According to GGA-PBE, BaSr₂CdFe₂O₆ (space group Cm, #8) has a calculated density of 5.777 g/cm³, a ⟨d_NN⟩ of 2.125 angstrom, an a of 9.279 angstrom, a b lattice parameter of 5.800 angstrom, a cell length c of 6.823 angstrom and a conventional-cell β of 97.86 degrees.
According to GGA-PBEsol, ordered Na₀.₇₅Li₁.₂₅O (space group P4̄3m, #215) has a calculated density of 2.203 g/cm³, a ⟨d_NN⟩ of 2.135 angstrom, an a of 5.019 angstrom, a mean separation ⟨d⟩ between lithium and its 4 closest neighbors of 2.151 angstrom and a mean separation ⟨d⟩ between sodium and its 4 closest neighbors of 2.215 angstrom.